Simulation summary

At the scalar-relativistic Hartree-Fock level, a pair of neutral N and Ca atoms in vacuum (most stable electronic state found, E = 0 for the dissociated atoms) (remark: not checked against measurements) shows an interaction energy (0.1 Å apart) of 10352.2 eV, an interaction energy (0.125 Å apart) of 7276.0 eV, an interaction energy (0.15 Å apart) of 5374.7 eV, an interaction energy (0.2 Å apart) of 3184.3 eV, an interaction energy (0.25 Å apart) of 2008.3 eV and an interaction energy (0.3 Å apart) of 1332.4 eV.
According to r2SCAN, an O atom (bonded to 3 Ga; 3.95 Å from the defect) at interstitial H (charge -1; as H on metal; nearest metals Ga at 1.5 Å, Ga at 2.9 Å, Ga at 2.9 Å, Ga at 3.0 Å and Ga at 3.0 Å) in Ga2O3 (amorphous) (remark: not checked against measurements; a learned potential made the glass; usually not the lowest form at this charge; includes a lasting rearrangement of the glass; without the cell's charged background, about 0.2 eV higher per unit of positive charge; with the core hole its sign may differ) has an initial-state O 1s binding-energy shift (relative to its element's mean in the defect-free film) of 0.44 eV and an initial-state O 1s binding-energy shift (relative to the same atom without the defect) of 0.06 eV.
According to r²SCAN+rVV10, the reaction O-H* + HfCp(NMe2)3 → O-Hf(C5H5)(NMe2)2* + HNMe2 (HfCp(NMe2)3 = (cyclopentadienyl)tris(dimethylamido)hafnium) at a full inhibitor layer of butyltrihydroxysilane (bound by Si(nBu)(OH)3 + OH* → SiC4H11O3* + H2O; 4.2 per nm²) on amorphous HfO2 with 6.7 OH/nm² (1.19 nm² supercell) (remark: not checked against measurements; from a constrained structure, not a true saddle; one patch of a glass that a learned potential made; the reference layer relaxed to a lower form) has a transition-state energy (relative to the separated reactants) of 6.27 eV, an activation barrier (from the adsorbed state) of 7.06 eV and a shift of the transition-state energy by the inhibitor (inhibited less uninhibited surface, each at its best site) of 8.00 eV.
At the scalar-relativistic MP2 level, a pair of neutral Mn and Bi atoms in vacuum (lowest-lying state found, classical elastic scattering, repulsive part of the interaction, vs. relative kinetic energy) (remark: not checked against measurements; less sure, as one determinant describes the pair poorly) shows a momentum-transfer cross section (at 100 eV) of 4.94 Å², a momentum-transfer cross section (at 300 eV) of 3.07 Å², a momentum-transfer cross section (at 1000 eV) of 1.68 Å² and a momentum-transfer cross section (at 3000 eV) of 0.915 Å².
According to r2SCAN, a Zn atom (bonded to 4 O; 2.95 Å from the defect) at an O vacancy holding one H (charge -1; as H on metal; the missing O was bonded to 4 Zn; nearest metals Zn at 1.9 Å, Zn at 2.1 Å, Zn at 2.1 Å, Zn at 2.8 Å and Zn at 3.0 Å) in amorphous In-Ga-Zn oxide (In:Ga:Zn = 1:1:4) (remark: not checked against measurements; a learned potential made the glass; it may ionize in a larger cell; metals trap two of the electrons, and in HSE06 such forms are almost never as stable as charge +1; without the cell's charged background, about 0.2 eV higher per unit of positive charge; with the core hole its sign may differ) has an initial-state Zn 1s binding-energy shift (relative to its element's mean in the defect-free film) of 0.14 eV and an initial-state Zn 1s binding-energy shift (relative to the same atom without the defect) of 0.12 eV.
According to DD-RSH-CAM, Sr on In's site in zinc-blende InP (space group F-43m) (remark: a charge may not be stable; this method missed its lab check on levels) has an emission width at 300 K (electron capture at charge 0) of 0.32 eV.
At the r²SCAN+rVV10 level, the tetragonal polymorph of Hf0.5Zr0.5O2 (P42/nmc) (on a (101) polar-phase template at +1% epitaxial strain, in its own energetically favored orientation, one Hf16Zr16O64 quasirandom configuration) (remark: this method missed its lab check) shows a mean static permittivity (at fixed strain) of 62.2, a static permittivity normal to the film (at fixed strain, with its fourfold axis at about 45° to the film's normal) of 49.5, a lowest principal static permittivity (at fixed strain) of 17.4, a middle principal static permittivity (at fixed strain) of 80.3 and a highest principal static permittivity (at fixed strain) of 88.9.
At the scalar-relativistic LDA level, a pair of neutral Xe and La atoms in vacuum (lowest electronic state found, head-on collision, vs. center-of-mass energy) (remark: not checked against measurements) shows a distance of closest approach (at 1 eV) of 2.577 Å, a distance of closest approach (at 3 eV) of 2.341 Å, a distance of closest approach (at 10 eV) of 2.025 Å, a distance of closest approach (at 30 eV) of 1.715 Å, a distance of closest approach (at 100 eV) of 1.354 Å and a distance of closest approach (at 300 eV) of 1.032 Å.